Within DFT (LDA), the (10-11) surface of CoAlO3 (R-3) (7.9 Å film) is found to have a conduction band minimum below the vacuum level of 5.9 eV.
The (11-20) surface of PbSb2O6-type SrSb2O6 (P-31m) (8.0 Å film) was studied in DFT-PBE, where its conduction band minimum below the vacuum level equals 5.2 eV.
The (100) surface of Pb3SSeTe (I4mm) (4.4 Å film) was studied in DFT-PBE, where its conduction band minimum below the vacuum level equals 3.5 eV.
the (010) monoclinic HfTi$_{2}$Si$_{3}$C$_{6}$ surface (Cm) (14.5 Å film) was studied in DFT-PBE, where its conduction band minimum below the vacuum level equals 3.7 eV.
Within DFT-PBEsol, a 2D sheet of Ga$_{4}$Se$_{3}$S (remark: doubtful) is found to have a conduction band minimum below the vacuum level of 3.9 eV.
the (11-20) trigonal In$_{2}$GaP$_{2}$As surface (P3m1) (4.1 Å film) was studied in DFT (LDA), where its conduction band minimum below the vacuum level equals 3.8 eV.
A slab model of the (100) surface of HgZnF$_{4}$ (about 10 Å thick ({110} on the underlying tetragonal axes), with Cl for the outermost F) was studied in WC, where its conduction band minimum below the vacuum level equals 5.9 eV.
The (11-20) surface of InGa2PAs2 (P3m1) (6.2 Å film) was studied in DFT (r2SCAN), where its conduction band minimum below the vacuum level equals 4.7 eV.